Calculations on gaseous SnHI3 (name: hydridotriiodotin) with G0W0@ωB97X-D3(BJ)//ωB97X-D3(BJ) yield a binding energy of occupied level 1 (counted from the highest, with levels of like energy grouped) of 9.9 eV.

Calculations on gaseous SiEt(OMe)3 (name: ethyltrimethoxysilane) with G0W0@ωB97X-D3(BJ)//ωB97X-D3(BJ) yield a binding energy of occupied level 1 (counted from the highest, with levels of like energy grouped) of 10.4 eV, a binding energy of occupied level 2 (counted from the highest, with levels of like energy grouped) of 10.9 eV, a binding energy of occupied level 3 (counted from the highest, with levels of like energy grouped) of 11.4 eV, a binding energy of occupied level 4 (counted from the highest, with levels of like energy grouped) of 11.7 eV, a binding energy of occupied level 5 (counted from the highest, with levels of like energy grouped) of 12.1 eV and a binding energy of occupied level 6 (counted from the highest, with levels of like energy grouped) of 12.6 eV.

With G0W0@ωB97X-D3(BJ)//ωB97X-D3(BJ), we obtain for gaseous AlBr3(py) (name: tribromo(pyridine)aluminium) a binding energy of occupied level 1 (counted from the highest, with levels of like energy grouped) of 9.9 eV.